Simulation summary

[r2SCAN+U] Ca4CrV3O12 in P-1: ρ = 4.33 g/cm³, energy relative to competing phases = 21 meV per atom
[r2SCAN+rVV10] ZnIn2Ga2As4Te in Cm: K0 = 63 GPa
[HSE] Y3O2NS in P6_3/mmc: E_form = -2.83 eV/atom
[r2SCAN+rVV10] Ga4Se3S in P6_3/mmc: modulus of elasticity in shear = 20 GPa, elastic modulus = 50 GPa
[DD-r2SCANH with spin-orbit coupling] Mg3WO2(OH)2S2 in P3m1: smallest vertical gap relative to the band gap Eg, both from DD-r2SCANH = 0.37 eV
[a fit to the RPA's screening (on r2SCAN's bands)] SrThAsP in I4_1md: inverse screening length = 1.24 Å⁻¹
[Boltzmann equation in r2SCAN+U] SrCaCr(PO4)2 in P-1: wave-like tunneling fraction of the lattice thermal conductivity at 300 K from the Boltzmann transport equation with r2SCAN+U = 18.06 %, r2SCAN+U BTE mode-averaged phonon linewidth normalized by frequency at 300 K = 2.33 %
[r2SCAN+rVV10] CaCl2-type CaBr2 in Pnnm: ρ = 3.45 g/cm³, energy relative to competing phases = 6 meV per atom, cohesive energy of the solid = 4.01 eV/atom [lab value: density = 3.353 g/cm³ (orthorhombic, 298 K), cohesive energy = 263.8 kcal/mol (298 K)]
[r²SCAN] Li2Rh3As in P4/nmm: room-temperature resistivity = 7.9 micro-ohm cm
[r2SCAN+rVV10] Te8Se in C2, temperature: 300: c-axis lattice thermal conductivity at 300 K from the Boltzmann transport equation with r2SCAN = 1.15 W/(m·K)
[r²SCAN] LuCu4Sc3O4Se4 in P4mm: cell volume per atom = 15.0 Å³/atom
[r²SCAN] schiavinatoite (NbBO4): ρ = 5.23 g/cm³, energy relative to competing phases = -53 meV per atom, cohesive energy of the solid = 6.80 eV/atom [lab value: density = 5.27 g/cm³ (zircon type, X-ray density)]
[r²SCAN] FeSb2 in Pnnm, (010) surface: work function Φ = 4.81 eV
[r2SCAN+rVV10] tetragonal TlReO4: K0 = 31 GPa [lab value: TlReO4 (phase not stated): bulk modulus = 26 GPa]
[r2SCAN, of the electrons alone, at long wavelengths] La8LuSc5Al2O24 in P-1: n_max − n_min = 0.043, refr. index = 2.133
[r²SCAN] CaScB4 in P6/mmm: E_form = -0.57 eV/atom